Simulation summary

r2SCAN+rVV10 with HSE06 band edges gives tetragonal HfGeO4(001)/cubic KCl(100) a VBO (HfGeO4 − KCl) of -0.917 eV and a CBO (HfGeO4 − KCl) of -1.27 eV.
r2SCAN+rVV10 with HSE06 band edges gives cubic K2SiF6(111)/hexagonal MoTe2(0001) a VBO (K2SiF6 − MoTe2) of -4.60 eV and a CBO (K2SiF6 − MoTe2) of 4.40 eV.
r2SCAN+rVV10 with HSE06 band edges predicts that cubic InSb(110)/orthorhombic SrCO3(001) has a VBO (InSb − SrCO3) of 1.67 eV and a CBO (InSb − SrCO3) of -4.64 eV.
r2SCAN+rVV10 with HSE06 band edges gives rhombohedral BaSnF6(11-20)/tetragonal CuGaS2(101) a VBO (BaSnF6 − CuGaS2) of -5.25 eV and a CBO (BaSnF6 − CuGaS2) of 0.320 eV.
r2SCAN+rVV10 with HSE06 band edges gives trigonal SnSe2(0001)/rhombohedral InSe(0001) a VBO (SnSe2 − InSe) of -0.824 eV and a CBO (SnSe2 − InSe) of -0.679 eV.
r2SCAN+rVV10 with HSE06 band edges gives SnSe(100) (Pnma)/cubic Mg2Si(110) a VBO (SnSe − Mg2Si) of -0.627 eV and a CBO (SnSe − Mg2Si) of -0.182 eV.
r2SCAN+rVV10 with HSE06 band edges predicts that cubic ZnSe(110)/orthorhombic LaScO3(100) has a VBO (ZnSe − LaScO3) of 2.14 eV and a CBO (ZnSe − LaScO3) of -1.36 eV.
r2SCAN+rVV10 with HSE06 band edges predicts that orthorhombic Cu2CdSiSe4(010)/rhombohedral CaUO4(01-12) has a VBO (Cu2CdSiSe4 − CaUO4) of 2.35 eV and a CBO (Cu2CdSiSe4 − CaUO4) of 0.339 eV.
r2SCAN+rVV10 with HSE06 band edges gives tetragonal ThOS(001)/orthorhombic Sc2Te3(001) a VBO (ThOS − Sc2Te3) of -2.23 eV and a CBO (ThOS − Sc2Te3) of -0.713 eV.
r2SCAN+rVV10 with HSE06 band edges gives orthorhombic Sr3GeO(010)/tetragonal RbAlF4(001) a VBO (Sr3GeO − RbAlF4) of 8.42 eV and a CBO (Sr3GeO − RbAlF4) of -0.584 eV.
r2SCAN+rVV10 with HSE06 band edges gives cubic CsH(110)/cubic ZnAl2O4(110) a VBO (CsH − ZnAl2O4) of 2.84 eV and a CBO (CsH − ZnAl2O4) of 0.0180 eV.
r2SCAN+rVV10 with HSE06 band edges predicts that tetragonal ZnF2(110)/tetragonal ScVO4(100) has a VBO (ZnF2 − ScVO4) of -1.07 eV and a CBO (ZnF2 − ScVO4) of 0.941 eV.